{"compound": "FePtNi", "space_group": "P3m1, #156", "system": "under biaxial strain of +1.6% in the (11-20) plane, other dimensions fixed", "method": "PBEsol", "magnetization M [μB/atom]": 1.26}
{"compound": "HfTi2VO8", "space_group": "Pmmm, #47", "system": "-2% [001] uniaxial strain", "method": "PBEsol", "longest O–X distance (X = first-shell neighbor) [Å]": 2.037, "average strain perpendicular to the loading direction [%]": 0.277}
{"compound": "InScAl2Se6", "space_group": "Cm, #8", "method": "PBEsol", "cell volume per atom [Å³/atom]": 23.6}
{"compound": "Si3GeN4SeO", "space_group": "P1, #1", "method": "CHGNet 0.3.0+D3(BJ) (machine-learned potential)", "cell volume per atom [Å³/atom]": 13.2}